Simulation summary

When a La-on-Ba substitution (La_{Ba}) (11-fold site) in Ba₂SrIn in P1, triclinic (1-in-16 replacement) is calculated with GGA-PBEsol, the density of states N(E) averaged over approximately EF ± 0.4 eV is 1.349 states/eV per atom.

When a neutral Zn-on-Cd antisite defect (Zn_{Cd}) (4-fold site) in Cd₃ZnSn₂O₈ in Imm2, orthorhombic (28-site supercell, all Δμ = 0 relative to the elemental phases) is calculated with r2SCAN+D3(BJ)-ATM, the formation enthalpy is -0.45 eV.

We ran DFT-LDA on As substituting for Se (site 1 of 3) in Ga8Se3S5 in P1 (1 in 6) (remark: doubtful: it includes the strain energy of another functional's geometry) and found that its substitution energy E_sub is 1.70 eV.

When Ce₄Pd₈CuPtGa₆ in I4̄2m, tetragonal is calculated with MS0 (remark: doubtful: it includes the strain energy of another functional's geometry), the ΔHf is -0.80 eV/atom.

When a Pd-on-Cu substitution (Pd_{Cu}) (site 1 of 2) in Cu₆InGa in P6̄m2, hexagonal (1-in-36 replacement) is calculated with r²SCAN, the cell length a is 5.334 Å, the lattice parameter c is 4.252 Å, the average distance from the dopant site to its 12 nearest neighbors is 2.677 Å and the relative change in mean atomic volume is 0.629 %.

We ran r2SCAN-L on RbKH₂I₄ in I422, tetragonal and found that its V/N is 35.8 A^3/atom.

When a (110) slab of MgZr₃Pt₂PdAl₂ in Amm2, orthorhombic (3.5 Å thick layer) is calculated with GGA-PBEsol, the electron affinity is 3.74 eV.

We ran rev-vdW-DF2 on Mg2AlGaTe2Se3 in C2/m and found that its V/N is 25.8 A^3/atom.

When a (010) slab of VPd₆Cu₅ in Cmmm, orthorhombic (5.8 Å thick layer) is calculated with PET-OMat-S (machine-learned potential), the γ_surf is 1.49 J/m².

We ran MACE-MPA-0 (machine-learned potential) on V₂Ti₂O₇ in P1̄, triclinic and found that its Hill shear modulus is 43.03 GPa, its aggregate Young's modulus Y (VRH) is 114.6 GPa, its Poisson's ratio (Voigt–Reuss–Hill average) is 0.331, its longitudinal wave speed cL in a polycrystal is 6.788 km/s, its polycrystalline transverse sound velocity is 3.409 km/s and its Debye temperature derived from elastic moduli is 488.9 K.

We ran HSE on a neutral Si vacancy (site 1 of 9) in Si in P21/m (36-atom cell) (remark: doubtful: the cell, or its vacuum, may be too small for this result) and found that its average outward displacement of the defect's nearest neighbors is 0.196 Å and its maximum host-atom displacement Δr_max is 0.956 Å.

When KZnSb in P6̄m2, hexagonal is calculated with HSE, the calculated widest gap in the density of states around EF is 1.217 eV and the calculated energy gap between occupied and unoccupied states is 1.217 eV.

We ran DFT-LDA on a slab model of the (100) surface of Sc₂Ni₂In (ca. 7 Å thick, in the ordered crystal's own setting) and found that its density of states N(E) averaged over approximately EF ± 0.2 eV is 0.747 states/eV per atom.

When ScZrTaO₆ in P4₂nm, tetragonal is calculated with DFT-LDA, the conduction-band effective mass is 1.34 m₀.

When Co₃Pd in I4/mmm, tetragonal is calculated with GGA-PBEsol, the density of states N(E) averaged over approximately EF ± 0.2 eV is 1.045 states/eV per atom, the average vF is 3.175 10⁵ m/s, the spin polarization P close to the Fermi level is -72.63 % and the maximum local spin moment is 1.777 μ_B.

When a (101) slab of Ag₂In₂Sn in P4/mbm, tetragonal (9.1 Å thick layer) is calculated with HSE (remark: doubtful), the density of states N(E) averaged over approximately EF ± 0.2 eV is 0.321 states/eV per atom.